Simulation summary

1. B12H12Ni (space group #15): r2SCAN+rVV10 V/N 9 A^3/atom
2. Ba2BiGe3Pt4 (space group #115): r²SCAN volume-normalised absorption cross-section of a small spherical particle in water over 400–700 nm 24 μm²/μm³, volume-normalised absorption cross-section of a small spherical particle in water over 700–1350 nm 5.5 μm²/μm³
3. Li3LaU2Se6 (space group C2/m): r²SCAN V_zz(La) 3.13 ×10²¹ V/m², EFG asymmetry parameter η at the La site 0.07, La NQCC (absolute value) 15.6 MHz, La NQR frequency ν_NQR (highest line) 3.34 MHz
4. Ba2O6PmSb (space group #225): HSE06 (remark: 4f levels left out) theoretical minimum direct band gap 5.72 eV, theoretical band gap with SOC 5.72 eV, theoretical spin-orbit-corrected direct band-gap energy 5.72 eV
5. CeN6Pu2Sr3 (space group #12): r²SCAN local magnetic moment on Ce 0.09 Bohr magnetons, local magnetic moment on Pu 3.76 Bohr magnetons
6. FeO2Pt (space group #166): r2SCAN+U V_zz(Fe) 2.16 ×10²¹ V/m², EFG asymmetry parameter η at the Fe site 0.06, V_zz(O) 6.61 ×10²¹ V/m², EFG asymmetry parameter η at the O site 0.11, O NQCC (absolute value) 4.09 MHz, O NQR frequency ν_NQR (highest line) 1.23 MHz
7. LaScGeO5 (space group C2/c): HSE06 theoretical E_g 5.7 eV
8. O8P2RbTa (space group #147): r2SCAN shifted to the HSE06 gap long-wavelength refractive index 1.67, ε_inf 2.79, real refractive index (589 nm) 1.70, long-wavelength birefringence 0.014, birefringence at 589 nm 0.014, Abbe's number 37
9. GeInPt (space group #129): r²SCAN L* (CIELAB colour) 82, a* (CIELAB colour) 3, CIELAB b* (+ yellow, − blue) 8, CIELAB chroma C* 9
10. LaZnTl (space group P63/mmc): r²SCAN reflectance at a wavelength of 450 nm 47 %, reflectance at a wavelength of 550 nm 50 %, reflectance at a wavelength of 633 nm 54 %, reflectance at a wavelength of 650 nm 54 %
11. CoTa4Zn (space group #124): r²SCAN interband ε_2 at 0.5 eV 66, interband ε_2 at 0.75 eV 46, interband ε_2 at 1 eV 34, interband ε_2 at 1.25 eV 33, interband ε_2 at 1.5 eV 26, interband ε_2 at 2 eV 25
12. CsHoIn2Br6 (space group R3): r2SCAN+rVV10 shifted to the HSE06 gap long-wavelength refractive index 1.97, ε_inf 3.88, real refractive index (589 nm) 2.06, long-wavelength birefringence 0.030, birefringence at 589 nm 0.037, Abbe's number 15
13. Cs5N6Tc2 (space group #15): r2SCAN+rVV10 m_h* (∥ a) 21 m0, hole effective mass along b 48 m0
14. HfCo2Ni (space group P4/mmm): r²SCAN V_zz(Hf) -1.18 ×10²¹ V/m², EFG asymmetry parameter η at the Hf site 0.00, Hf NQCC (absolute value) 96.1 MHz, Hf NQR frequency ν_NQR (highest line) 20.6 MHz, V_zz(Co) 3.21 ×10²¹ V/m², EFG asymmetry parameter η at the Co site 0.17
15. InRb3Te6Th2 (space group #12): r2SCAN+rVV10 rubidium 4p occupation number per atom 6.0, centre of gravity of the occupied Rb 4p states with respect to the top of the valence band -11.85 eV, indium 5s occupation number per atom 1.9, centre of gravity of the occupied In 5s states with respect to the top of the valence band -3.16 eV, indium 5p occupation number per atom 1.2, thorium 6d occupation number per atom 2.4
16. At2HNp (space group #160): r2SCAN+rVV10 neptunium 6d occupation number per atom 2.1, centre of gravity of the occupied Np 6d states with respect to the top of the valence band -2.99 eV, neptunium 5f occupation number per atom 4.2, centre of gravity of the occupied Np 5f states with respect to the top of the valence band -0.24 eV, hydrogen 1s occupation number per atom 1.1, centre of gravity of the occupied H 1s states with respect to the top of the valence band -3.27 eV
17. NiPt2Zn (space group #47): r²SCAN ΔH_f -0.4 eV atom⁻¹
18. FeNi2 (space group #12): r²SCAN Fe 3d PDOS at E_F (states/eV/Fe atom) 0.62, Ni 3d PDOS at E_F (states/eV/Ni atom) 0.76
19. C4H8N10O6 (space group #2): HSE06 theoretical E_g 3.2 eV
20. Ba2Sb2Sn (space group #36): r2SCAN+rVV10 centre of gravity of the occupied Sb 5s states with respect to the top of the valence band -8.89 eV, antimony 5p occupation number per atom 4.3, centre of gravity of the occupied Sb 5p states with respect to the top of the valence band -1.95 eV
21. NSr2 (space group #166): r2SCAN+rVV10 optical dielectric constant (real part, 633 nm) 5.8, Im(ε) at 633 nm 3.7
22. AgBa3O9Te2 (space group #164): r²SCAN Drude plasma frequency 2.63 eV, Fermi-surface rms average of v_F 8.29 ×10⁵ m/s, ρλ 59.2 ×10⁻¹⁶ Ω m², plasma frequency along the direction where it is lowest 1.60 eV, Drude plasma energy (maximum over directions) 3.01 eV, ρ × λ (best axis) 44.9 ×10⁻¹⁶ Ω m²
23. Ba4Nb3O12Zn (space group #229): r²SCAN average Bader volume of Ba 21.4 Å^3, average Bader volume of Zn 8.9 Å^3, average Bader volume of Nb 9.2 Å^3, average Bader volume of O 12.8 Å^3
24. PdSn (space group #194): r²SCAN d_NN(Pd–Sn) 2.74 Å
25. BF4H3O (space group #2): r2SCAN+rVV10 shifted to the HSE06 gap long-wavelength refractive index 1.37, ε_inf 1.88, real refractive index (589 nm) 1.37, long-wavelength birefringence 0.043, birefringence at 589 nm 0.043, Abbe's number 150
26. spinel MgSc2Se4 (space group Fd-3m): r²SCAN m_e* 0.58 m0
27. Au8Sn3Sr3 (space group #58): r²SCAN (remark: metallic, and in good metals electrons carry most of the heat) K/G 3.18, P-wave velocity V_P 3.04 km/s, transverse wave speed c_T 1.43 km/s, Debye velocity 1.61 km/s, Debye characteristic temperature 168 K, minimum lattice thermal conductivity 0.40 W/(m·K)
28. Ca2CuGe4Ni3 (space group #115): r²SCAN average Bader volume of Ca 13.1 Å^3, average Bader volume of Ni 15.4 Å^3, average Bader volume of Cu 14.8 Å^3, average Bader volume of Ge 19.1 Å^3
29. Mg2AgZnGa (space group P21/m): r²SCAN theoretical E_g 0.0 eV
30. C2O6SrZn (space group #148): r2SCAN shifted to the HSE06 gap long-wavelength refractive index 1.67, ε_inf 2.79, real refractive index (589 nm) 1.69, long-wavelength birefringence 0.172, birefringence at 589 nm 0.181, Abbe's number 63
31. Ca2GeRh5Si2 (space group #127): r²SCAN avg. Bader charge (Ca) 1.34 e, avg. Bader charge (Rh) -0.82 e, avg. Bader charge (Ge) 0.07 e, avg. Bader charge (Si) 0.69 e
32. Mo2SiV (space group #40): r²SCAN avg. Bader charge (V) 0.85 e, avg. Bader charge (Mo) -0.01 e, avg. Bader charge (Si) -0.83 e